1. As2 La2 Pt1 [P6_3/mmc]: r2SCAN a-axis length 4.375 angstrom, c-axis length 15.33 angstrom, calculated density 8.137 g/cm3, average nearest-neighbor distance 2.874 angstrom
2. lithium nitrate [R-3c], +1% uniaxial deformation along [1-100]: PBEsol a-axis length 4.721 angstrom, c-axis length 14.86 angstrom, calculated density 2.410 g/cm3, average nearest-neighbor distance 1.434 angstrom, shortest center-to-vertex distance in the N coordination polyhedron 1.261 angstrom, longest N bond length in the first coordination shell 1.261 angstrom; vs expt.: unstrained LiNO3 (R-3c): a = 4.692, c = 15.22 Å, density = 2.37 g/cm³
3. phosphorus [R-3m], -1.2% uniaxial deformation along [0001]: HSE06+D3 a-axis length 8.423 angstrom, c-axis length 11.04 angstrom, calculated density 1.821 g/cm3, average nearest-neighbor distance 2.177 angstrom, shortest center-to-vertex distance in the P coordination polyhedron 2.177 angstrom, longest P bond length in the first coordination shell 2.178 angstrom; vs expt.: unstrained P (α white, I-43m): density = 1.83 g/cm³ (293 K)
4. Cu2 O4 Sc1 Y1 [P-3m1], (0001) plane strained biaxially by -1.2%: r2SCAN a-axis length 3.343 angstrom, c-axis length 11.47 angstrom, calculated density 4.861 g/cm3, average nearest-neighbor distance 1.916 angstrom, shortest center-to-vertex distance in the Y coordination polyhedron 2.231 angstrom, longest Y bond length in the first coordination shell 2.231 angstrom
5. Ba2 O7 Sn2 Sr1 [I4/mmm], P = 10 GPa: HSE06 a-axis length 4.022 angstrom, c-axis length 20.89 angstrom, calculated density 6.995 g/cm3, average nearest-neighbor distance 2.165 angstrom
6. Co2 Ni1 Pt1 Ti2 W2 [Cmmm], (001) plane strained biaxially by -0.5%: r2SCAN a-axis length 7.304 angstrom, length of lattice vector b 7.514 angstrom, c-axis length 3.919 angstrom, calculated density 12.90 g/cm3, average nearest-neighbor distance 2.571 angstrom, shortest center-to-vertex distance in the Pt coordination polyhedron 2.620 angstrom
7. Ir1 Ni3 V4 [R-3m], P = 3 GPa: PBEsol a-axis length 4.091 angstrom, c-axis length 20.04 angstrom, calculated density 9.812 g/cm3, average nearest-neighbor distance 2.380 angstrom, shortest center-to-vertex distance in the Ir coordination polyhedron 2.600 angstrom, longest Ir bond length in the first coordination shell 2.720 angstrom
8. Mn2Al3Ga3 [C222], -1.2% biaxial strain in the (001) plane: PBEsol a-axis length 5.210 angstrom, length of lattice vector b 7.817 angstrom, c-axis length 5.309 angstrom, calculated density 6.144 g/cm3, average nearest-neighbor distance 2.605 angstrom, shortest center-to-vertex distance in the Mn coordination polyhedron 2.605 angstrom
9. C5 Cr1 Hf1 Ti3 [R3m], (0001) plane strained biaxially by -2.25%: r2SCAN a-axis length 3.009 angstrom, c-axis length 37.92 angstrom, calculated density 7.272 g/cm3, average nearest-neighbor distance 2.129 angstrom, shortest center-to-vertex distance in the Ti coordination polyhedron 2.141 angstrom, longest Ti bond length in the first coordination shell 2.156 angstrom
10. Al5 Co1 Nb1 Ti3 [P4mm]: r2SCAN a-axis length 2.812 angstrom, c-axis length 19.21 angstrom, calculated density 4.706 g/cm3, average nearest-neighbor distance 2.700 angstrom, shortest center-to-vertex distance in the Co coordination polyhedron 2.440 angstrom, longest Co bond length in the first coordination shell 2.443 angstrom
11. Al2 Co1 Cu1 Ni1 [P3m1]: r2SCAN a-axis length 3.924 angstrom, c-axis length 4.854 angstrom, calculated density 6.031 g/cm3, average nearest-neighbor distance 2.378 angstrom, shortest center-to-vertex distance in the Cu coordination polyhedron 2.416 angstrom, longest Cu bond length in the first coordination shell 2.790 angstrom
12. Cu3 Mn1 Ni1 Pd4 [Fmm2]: PBEsol a-axis length 3.767 angstrom, length of lattice vector b 11.13 angstrom, c-axis length 11.08 angstrom, calculated density 10.44 g/cm3, average nearest-neighbor distance 2.547 angstrom, shortest center-to-vertex distance in the Pd coordination polyhedron 2.518 angstrom
13. CdSnS [P3m1], -1.2% biaxial strain in the (0001) plane: r2SCAN a-axis length 3.847 angstrom, c-axis length 5.520 angstrom, calculated density 6.176 g/cm3, average nearest-neighbor distance 2.782 angstrom, shortest center-to-vertex distance in the Sn coordination polyhedron 2.831 angstrom, longest Sn bond length in the first coordination shell 3.078 angstrom
14. Ag5 Al1 Pd1 [P1], P = 8 GPa: r2SCAN a-axis length 4.765 angstrom, length of lattice vector b 4.894 angstrom, c-axis length 4.910 angstrom, calculated density 10.23 g/cm3, average nearest-neighbor distance 2.720 angstrom, shortest center-to-vertex distance in the Pd coordination polyhedron 2.670 angstrom
15. Co6 O8 Sn1 [I4/mmm]: PBE+U a-axis length 6.651 angstrom, c-axis length 9.357 angstrom
16. Ir7 Pt1 [Fmm2]: r2SCAN a-axis length 5.470 angstrom, length of lattice vector b 8.943 angstrom, c-axis length 9.475 angstrom, calculated density 22.08 g/cm3, average nearest-neighbor distance 2.715 angstrom, shortest center-to-vertex distance in the Pt coordination polyhedron 2.732 angstrom